First-principles data

r²SCAN+rVV10 run on InSiSe3 [C2/m], (20-1) surface, ending in Se over Se and In, from the bulk band edges finished: ionization energy = 5.36 eV
DFT-r2SCAN run on gallium mononitride, interstitial Ar diffusion, wurtzite, neutral (remark: this method missed its lab check) finished: migration barrier (within the (0 0 1) plane) = 1.19 eV
r²SCAN+rVV10 run on Sr2NiCu [R3m] finished: formation energy = -0.01 eV per atom
r²SCAN with HSE06 band edges run on Al2GaN3 [Cm], Al vacancy (V_Al), 2a site at x = 0.39, y = 0, z = 0.28, growth conditions giving the lowest defect formation energy finished: formation energy with Fermi level at valence band top (charge +2) = 6.14 eV, formation energy with Fermi level at valence band top (charge +1) = 7.32 eV, formation energy with Fermi level at valence band top (charge -2) = 11.32 eV, formation energy with Fermi level at valence band top (charge -3) = 14.23 eV
DFT-HSE06 run on strontium magnesium tungstate [I4/m], Nd substitutional on Sr (Nd_Sr) (remark: further charges may be stable; 4f levels left out) finished: transition level above valence band (+1/0) = 3.95 eV, transition level below conduction band (+1/0) = 0.50 eV
DFT-r2SCAN run on C3Er2Mo2 (31-1) surface [C2/m], terminated by Mo over Er2C3 finished: surface energy = 1.69 J/m²
r²SCAN+rVV10 with HSE06 band edges run on GST-124 [R3m], N substitutional on Te (N_Te), site at 0 0 0.44, multiplicity 3, Wyckoff letter a finished: transition level above valence band (0/-1) = 0.00 eV, transition level below conduction band (0/-1) = 0.40 eV
DFT-r2SCAN run on GePt2Sr2 (010) surface [Fdd2], terminated by half a layer of Ge over Sr finished: tensile surface stress averaged over directions = 1.4 N/m
DFT-HSE06 run on InGaZnO4 [P2/m], Zn vacancy, an ordered alloy finished: net spin moment (charge -2) = 0 μB
DFT-r2SCAN run on Ba2O3Sr (10-11) surface [P-3m1], terminated by half a layer of O over Ba, O and Sr finished: outer atoms move out from slab middle (O) = -0.17 Å
DFT-r2SCAN run on PdTa [P4/nmm], phosphorus dissolved at low concentration (remark: it replaces Pd; with a chemical potential of -0.69 eV for the replaced atom) finished: heat of solution from its element = -0.53 eV
DFT-r2SCAN run on N5Ta4 [I4/m], neutral Ta vacancy (V_Ta), Ta-rich limit finished: formation energy = 2.00 eV
r²SCAN+rVV10 run on Ba2NiPt [R3m] finished: magnetisation = 0.014 T, spin polarisation at Fermi level = -38 %
r²SCAN with HSE06 band edges run on zinc metavanadate [Pbcn], Ni substitutional on Zn (Ni_Zn) finished: unpaired electrons (charge +2) = 0.00, unpaired electrons (charge +1) = 1, unpaired electrons (charge 0) = 2, unpaired electrons (charge -1) = 1
r²SCAN with HSE06 band edges run on RbOH·H2O [Cmc21], native H interstitial (H_i), in the growth limit that most favours this defect finished: formation energy with Fermi level in mid gap = 0.48 eV
DFT-r2SCAN run on RhRuS4 [P21/c], neutral Rh vacancy (V_Rh), Rh-rich limit finished: formation energy = 0.43 eV
r²SCAN+rVV10 run on InSSb [C2/m] finished: layer thickness between outermost nuclei = 3.15 Å, layer spacing in the crystal = 5.64 Å, shortest contact between layers = 3.77 Å
r²SCAN with HSE06 band edges run on ternary skutterudite Ge3Ir2S3 [R-3], Br substitutional on S (Br_S), on the 18f position with (x, y, z) = (0.03, 0.19, 0.83) finished: zero phonon line (hole capture at charge -1) = 0.91 eV, relaxation energy (hole capture at charge -1) = 0.40 eV, mean phonon energy (hole capture at charge -1) = 20 meV, lower bound on the Huang Rhys factor (hole capture at charge -1) = 20.3, classical barrier to nonradiative capture (hole capture at charge -1) = 0.16 eV, emission peak if radiative (hole capture at charge -1) = 0.51 eV
DD-RSH-CAM run on SrBiO2Br [Cmcm], Br on O's site (remark: further charges may be stable) finished: transition level above valence band (+1/-1) = 3.65 eV, transition level below conduction band (+1/-1) = 1.62 eV
DFT-r2SCAN run on TbVB4 [Pbam], (211) surface, ending in TbVB4 over TbVB4 finished: surface energy = 2.47 J/m²
DFT-r2SCAN run on CuFSeSr (102) surface [P4/nmm], terminated by CuF over SrSe finished: filled surface states above valence top = 0.30 eV, tensile surface stress averaged over directions = 0.8 N/m
DFT-HSE06 run on Sr2GaSbO6 [I4/m], W on Sb's site finished: transition level above valence band (+1/0) = 3.22 eV, transition level below conduction band (+1/0) = 0.01 eV
r²SCAN+rVV10 run on CuP15 [P-1], (-111) surface, ending in P over P, CuP, P, P and 6 P finished: outer atoms move out from slab middle (P) = 0.04 Å
r²SCAN with HSE06 band edges run on stannite-type Cu2GeHgS4, N substitutional on S (N_S), in the growth limit that most favours this defect finished: formation energy with Fermi level in mid gap = 2.90 eV